DFT results

## gaseous GaF(C2H5)2
HSE06-D3(BJ)//r2SCAN+rVV10 results
remark: only r2SCAN+rVV10 has a lab check's verdict
dimerization energy per dimer, negative if bound: -1.63 eV

## a shorted capacitor of wurtzite Zn0.67Mg0.33O (0001) between N-ended TaN(111) electrodes, 8 cation planes thick, ordered alloy with zigzag chains of the rarer cation, rock-salt TaN strained to fit the film, abrupt single-domain model
r2SCAN+rVV10 results
remark: not checked against measurements
minimum in-plane principal strain applied to the electrode to match the film (positive for tension): 4.4 %
upper principal value of the electrode's lattice-mismatch strain when fitted to the film (positive if stretched): 4.4 %

## rocksalt-structured GaN with 16.7% of its cation sites taken by Mg and 16.7% by Zr, stress-free, Ga₃₂Mg₈Zr₈N₄₈ SQS supercell, one configuration
r2SCAN+rVV10 results
mean q_B(Ga): 1.71 e
mean q_B(Zr): 2.38 e
mean q_B(Mg): 1.72 e
mean q_B(N): -1.82 e

## disordered RuO2 layer on Ru(0001), with 3.8 OH per nm² (a model of ruthenium's native oxide), tricarbonyl(trimethylenemethane)ruthenium adsorbed on a full inhibitor layer of bis(dimethylamino)dimethylsilane (bound by SiMe2(NMe2)2 + H* → SiC4H12N* + C2H7N; 1.9 per nm²), 1.57 nm² cell
optB88-vdW//r2SCAN+rVV10 results
remark: not checked against measurements; its electronic state is in doubt; one patch of a glass that a learned potential made
non-dissociative adsorption energy (negative if bound): -0.74 eV

## clean GaN(11-20), reaction H2O(g) → OH* + H* (dissociative adsorption; OH goes to the Ga atom and H to the N atom) at two bonded surface atoms (bare Ga and bare N), 1.14 nm² cell
r2SCAN+rVV10 results
remark: this method missed its lab check on barriers
activation energy from the adsorbed state: 1.09 eV
E_TS relative to separated reactants: -0.49 eV
reverse barrier: 1.22 eV

## a-In–Ga–Zn–O with cation ratio In:Ga:Zn = 1:1:2, Zn atom (bonded to 4 O at 1.97 to 2.04 Å), quenched structure 4, no defects
HSE06 on r2SCAN geometries results
remark: such values missed their lab check; a learned potential made the glass
⁶⁷Zn quadrupole coupling C_Q (eQV_zz/h): 28.4 MHz

## hexagonal YNiAl in #189, structure optimized with r2SCAN
HSE06 + Boltzmann transport with a constant relaxation time results
remark: the same calculation in r2SCAN missed its lab check on Hall coefficients for a constant mean free path; a component's sign depends on the scattering that is assumed; so anisotropic that a polycrystal's value can lie far from the mean
ordinary low-field Hall coefficient R_H for B ∥ a at 295 K (negative for electrons): 1.89 ×10⁻¹⁰ m³/C
ordinary Hall coefficient R_0 in the low-field limit (T = 295 K, H ∥ c, negative for electrons): 1.08 ×10⁻¹⁰ m³/C
ordinary R_H at 295 K (low-field limit, directional average, negative if electron-like): 1.62 ×10⁻¹⁰ m³/C

## diamond cubic Si in Fd-3m, Sb on Si's site next to interstitial Si, charge 0, spin 1/2, about Cs symmetry
r2SCAN on HSE06 geometries results
integrated spin density summed over all Sb sites: 0.40 electrons
integrated spin density summed over all Si sites: 0.60 electrons

## the gas-phase protolysis AlF3 + HCl → AlClF2 + HF
ωB97X-D3(BJ) results
first reactant's reacting Al–F bond length: 1.64 Å
Mayer bond index for the Al-F bond that reacts in the first reactant: 1.15
Hirshfeld charge of Al in the first reactant: 0.86 e
r(H-Cl) for the reacting bond of reactant 2: 1.28 Å
Mayer bond order of the reacting H-Cl bond in the second reactant: 0.99

## InGaZnO₄ with an amorphous structure, In atom (neighbours O at 2.15, 2.18, 2.19, 2.28, 2.29 and 2.34 Å; nearest metal Ga at 3.28 Å; 4.48 Å from the defect) at an O vacancy holding two H (charge +1; as one H on metal and a hydroxyl; the missing O was bonded to 1 In and 2 Ga; nearest metals Ga at 2.0 Å, Ga at 2.2 Å, In at 2.3 Å, Zn at 2.9 Å and Zn at 3.0 Å)
LAK on r2SCAN geometries results
remark: not checked against measurements; a learned potential made the glass; it may ionize in a larger cell; the isotropic part lacks core polarization; this form is never the stable one in HSE06
A_iso(¹¹⁵In): 125 MHz
¹¹⁵In hyperfine coupling tensor principal component (smallest in magnitude): 124 MHz
¹¹⁵In HFCC (intermediate-magnitude principal component): 124 MHz
largest-magnitude eigenvalue of the In-115 hyperfine matrix: 126 MHz

## zinc-blende InP in #216, phosphorus self-interstitial (Pᵢ), charge +2, spin 1/2, about C3v symmetry, nucleus: P with 1 P at 2.34 Å and 4 In at 2.63 to 2.75 Å, 2.34 Å from the atom with the most spin, mean of 3 alike
PBEsol on HSE06 geometries results
remark: this charge is never the stable one; the isotropic part lacks core polarization; in a test radical the isotropic part was over 25% off the all-electron value
isotropic ³¹P hyperfine coupling constant: 59.0 MHz
dipolar ³¹P hyperfine coupling T (A∥ = A_iso + 2T): 22.6 MHz

## AlF₃(ads) on NiAl(110) with Al/Ni termination
rev-vdW-DF2 results
adsorption-induced change in zero-point energy: 0.02 eV
adsorbate net charge from Bader charge analysis: -0.40 e
adsorption-induced work function shift Δφ for a surface area of 0.94 nm² per adsorbate: 0.64 eV
largest harmonic frequency of the adsorbed species: 834 1/cm

## bare amorphous HfO2, etch step HCl(g) → Cl (on 1 Hf) + H (on 1 O) (HCl splitting its H-Cl bond, starting over Hf and O), 1.19 nm² cell
r2SCAN+rVV10 results
remark: not checked against measurements; one patch of a glass that a learned potential made
ΔE_ads before reaction (negative if bound): -0.37 eV
reaction energy from the separated reactants to the product: -2.24 eV

## the reaction Al(C2H5)2(acac)* → Al(C2H5)2* + acac* on Al/Sc-terminated Al3Sc(111), acac: acetylacetonate
RPBE//rev-vdW-DF2 results
remark: DFT didn't follow the whole path
E_a,app (from the gas-phase reactant): 1.20 eV

## La2Au in Pnma, r2SCAN structure, axes b < a < c
HSE06 + Boltzmann transport with a constant mean free path results
remark: the same calculation in r2SCAN missed its lab check; so anisotropic that a polycrystal's value can lie far from the mean
apparent charge-carrier density from the modulus of the mean Hall constant at 295 K: 2.18 ×10²² cm⁻³
μ_H/λ at 295 K (mean free path λ in nm): 1.37 cm² V⁻¹ s⁻¹

## TiCl4 adsorbed on bare Rh(111), coverage 1.01 per nm², intact
r2SCAN+rVV10 results
remark: this method missed its lab check
electronic adsorption energy ΔE_ads, exothermic negative: -3.01 eV

## H₃PO₄ attack on a Si(OSiH₃)₂Cl-OSiH₃ cluster representing SiO₂ with Si–O bond rupture in aqueous medium, 1 M etchant, 3 more waters treated explicitly, associative channel
PBE0-D3(BJ)/SMD//B3LYP-D4 results
remark: this method missed its lab check
G_rel of the reactant complex (RC) at 25 °C, with the infinitely separated reactants set to zero: 33.1 kJ/mol
activation free energy from the separated reactants to the first transition state (Si–O bond formation) at 25 °C: 56.2 kJ/mol
ΔG of the adduct intermediate with respect to the separate reactants at 25 °C: 44.5 kJ/mol
free-energy change from the separated reactants to the second transition state (Si–O bond scission accompanied by hydrogen transfer) at 25 °C: 71.5 kJ/mol
Gibbs energy ΔG of the post-reactive complex relative to the reactants at infinite separation (25 °C): 40.5 kJ/mol

## amorphous Al₂O₃ with 7.2×10¹⁴ OH/cm², Mo(CO)6 adsorbed on a full inhibitor layer of 1,2,4-triazole (bound by triazole + OH* → C2H2N3* + H2O; 2.7 per nm²), surface cell area 1.11 nm²
r2SCAN+rVV10 results
remark: not checked against measurements; one patch of a glass that a learned potential made; the slab has a lower form
non-dissociative adsorption energy (negative if bound): -0.79 eV

## gas-phase dissociative electron attachment e⁻ + SeH(SiMe3) → Se(SiMe3) + H⁻
B2GP-PLYP-D3(BJ)//ωB97X-D3(BJ) results
remark: not checked against measurements
minimum energy thermochemically required for the reaction at 0 K: 2.68 eV

## CH₃NCH₂ on Co(0001)
rev-vdW-DF2 results
remark: this method missed its lab check on binding energies
ΔG of adsorption at 200 °C and a pressure of 10 Pa, harmonic adsorbate model: -0.18 eV
ΔG of adsorption at 300 °C and a pressure of 10 Pa, harmonic adsorbate model: 0.10 eV
ΔG of adsorption at 400 °C and a pressure of 10 Pa, harmonic adsorbate model: 0.37 eV

## gas-phase reaction [ZnCl(OEt)]2 → 2 ZnCl(OEt)
ωB97M-V//PBE0-D3(BJ) results
remark: not checked against measurements
reaction enthalpy for dissociation at 298 K: 188.4 kJ/mol
Gibbs free energy of reaction at 298 K and 1 bar: 132 kJ/mol
Gibbs free energy of reaction at 500 K and 1 bar: 91 kJ/mol
Gibbs free energy of reaction at 700 K and 1 bar: 50 kJ/mol

## hexagonal Al₃Y in #194, yttrium vacancy defect (Vac_Y)
r2SCAN + dilute-defect thermodynamics results
remark: not checked against measurements
effective energy of formation of the defect at low temperature, stoichiometric crystal: 1.81 eV

## B19 Mg₀.₅Cd₀.₅, relaxed using the r2SCAN functional, b the shortest axis and c the longest
DFT-PBEsol results
average Fermi velocity: 11.8 ×10⁵ m/s

## CH₃F(ads) on CoSi(100) with Co/Si termination
r2SCAN+rVV10//rev-vdW-DF2 results
remark: the same calculation in rev-vdW-DF2 missed its lab check; the slab's lower magnetic state isn't used
adsorbate binding energy (negative = attractive): -0.49 eV
formation energy w.r.t. CH₄(g) + HF(g) + H₂(g): 0.71 eV